Computed values

cubic Cs2GeF6 (Fm-3m) by HSE → computed E_gap 8.75 eV
tetragonal Ga2GeS (I-42d) by r²SCAN → volume per atom 22.1 Å^3/atom